- Ba3PdTe2O9 in P-3m1: r2SCAN meta-GGA electrons per atom (filled shells, Te 5p) 1.4, band centre from the Fermi level (filled shells, Te 5p) -6.98 eV, electrons per atom (filled shells, O 2p) 5.0, band centre from the Fermi level (filled shells, O 2p) -4.13 eV